{"compound": "B2 RhAl", "space_group": "Pm-3m", "method": "HSE06", "calculated electronic band gap [eV]": 0.00}
{"compound": "KLiInAs", "space_group": "No. 160", "method": "MACE-MPA-0 (machine-learned potential)", "Hill-averaged shear modulus GH [GPa]": 10.65, "polycrystalline Young's modulus (Hill) [GPa]": 27.31, "second-order elastic constant C11 [GPa]": 46.51, "second-order elastic constant C12 [GPa]": 18.17, "second-order elastic constant C13 [GPa]": 8.28, "second-order elastic constant C33 [GPa]": 31.82}